DFT results

According to a collision-limit estimate on ωB97M-V//PBE0-D3(BJ) with Lindemann falloff, the gas-phase reaction Cu(P(CH3)3)Cp → CuCp + P(CH3)3 (remark: not checked against measurements; unsure, as CCSD(T) disagrees) has a log10(k$_{max}$ / s⁻¹) at 300 °C in 100 Pa N$_{2}$, with k$_{max}$ an upper bound on the rate constant of -1.2.
At the ωB97M-V with measured sublimation enthalpies and rev-vdW-DF2's formation energy of the solid level, the reaction Cu(hfac)(cod)(g) + 3/2 [Al(CH3)2Cl]2(g) + 10 H2(g) → CuAl(s) + 2 Al(CH3)3(g) + cod(g) + CH3CCH(g) + C2H4(g) + 3 HCl(g) + 2 H2O(g) + 6 HF(g) (cod: 1,5-cyclooctadiene, hfac: hexafluoroacetylacetonate) (remark: this method missed its lab check) shows a 298 K reaction enthalpy of 2.74 eV.
At the transition-state theory with Eckart tunneling on ωB97M-V//ωB97X-D3(BJ) level, the gas-phase ligand exchange GaH(CH3)2 + AlH3 → GaH2(CH3) + AlH2(CH3) (remark: not checked against measurements; in ωB97M-V at 300 °C it's limited by collisions, so only an upper bound; overstated, as the saddle lies below the reactants) shows a log10(k$_{∞}$/k$_{coll}$) at 100 °C of 0.0, a log10(k$_{∞}$/k$_{coll}$) at 200 °C of 0.0, a log10(k$_{∞}$/k$_{coll}$) at 300 °C of -0.1 and a log10(k$_{∞}$/k$_{coll}$) at 400 °C of -0.4.
At the BEEF-vdW on rescaled rev-vdW-DF2 geometries level, the (100) face of molybdenum with one scandium atom incorporated substitutionally in its first atomic layer (remark: the same calculation in rev-vdW-DF2 missed its lab check on pure metals; run without spin, though it may be magnetic) shows a ΔE$_{sub}$ (Sc from Sc(s), Mo to Mo(s)) of -1.67 eV and an E$_{seg}$ (vs. equivalent site 4.6 Å deep, negative when this site is preferred) of -2.02 eV.
According to r2SCAN on HSE06 geometries, a Mg–vacancy defect pair (Mg$_{Ti}$–V$_{O}$) in antiferrodistortive SrTiO$_{3}$ (charge +1, spin 1/2, on the O site with 4 Sr and 2 Ti at a mean 2.49 Å, about C1 symmetry, nucleus: O with 2 Ti at 1.87 to 2.07 Å and 3 Sr at 2.60 to 3.04 Å, 2.69 Å from the atom with the most spin) (remark: this charge is never the stable one; some of the distortion may be the host's own) has a nuclear quadrupole coupling constant of ¹⁷O of -1.15 MHz and an integrated spin magnetization in the atom's Voronoi volume of 0.023 electrons.
At the rev-vdW-DF2 with HSE06 band edges level, a K interstitial defect in ceria (CeO$_{2}$) (with the pure elements as reservoirs) (remark: a lower state may be missing; not checked against measurements) shows a formation energy ΔE$_{f}$ with the Fermi level at the center of the bandgap of 1.93 eV and a preferred defect charge q with the electron chemical potential at mid-gap of 1 e.
At the HSE06 on r2SCAN geometries level, an O atom (bonded to 3 In and 1 Ga at 1.87 to 2.30 Å) in amorphous In-Ga-Zn oxide (In:Ga:Zn = 3:2:1) (defect-free, quenched sample 4) (remark: such values missed their lab check; a learned potential made the glass) shows a C_Q(¹⁷O) of 2.72 MHz.
According to DFT-r2SCAN, a Ga atom (with a share of the trapped electrons; neighbours O at 1.87, 1.88 and 1.93 Å; nearest metal Ga at 2.40 Å; 1.57 Å from the defect) at an O vacancy (charge 0; the missing O was bonded to 3 Ga; nearest metals Ga at 1.4 Å, Ga at 1.6 Å, Ga at 2.6 Å, Ga at 3.3 Å and Ga at 3.3 Å) in amorphous GaZnO_x (Ga/Zn = 5/1) (remark: a learned potential made the glass; includes a lasting rearrangement of the glass) has a defect-induced increase in the s-electron population of the atom's sphere of 0.09.